Task: estimate the rev-vdW-DF2 result for the band of the twist of CH2 bonded to C and Si (mixed with the rock of CH3 bonded to C; the lower in wavenumber of 2 such; one mode per cell) at the reacting site after the step O-H* + Si(nPr)Cl3 → O-Si(nPr)Cl2* + HCl on α-cristobalite SiO2(101) with 4.9 single silanols per nm² (1.6 nm² cell) (remark: not checked against measurements; the product may have lower forms).
Answer: out-of-plane IR intensity per cell 1.1 km/mol

Q: What does PBEsol give for the band of the rock of CH3 bonded to C (mixed with the C-C stretch of CH3 bonded to C; N-C stretch of CH3 bonded to N; the 3rd highest in wavenumber of 4 such; one mode per cell) at the reacting site after the step Si-H* + Hf(NEtMe)4 → Si-Hf(NEtMe)3* + HNEtMe on dimerized Si(100) slab (2×1 reconstruction, one terminal H per dimer atom) (simulation cell of 1.2 nm²) (remark: not checked against measurements; the product may have lower forms; rough, from few k-points)?
A: The I_IR per cell (in-plane, x + y) is 62 km/mol.